Calculated properties

| Formula | Symmetry | Case | Theory | Density of states within about 0.4 eV of the Fermi energy [states/eV per atom] |
|---|---|---|---|---|
| Nb2Ru3In | P4/mmm | neutral Nb-on-In antisite, 24-atom cell | PBEsol | 1.019 |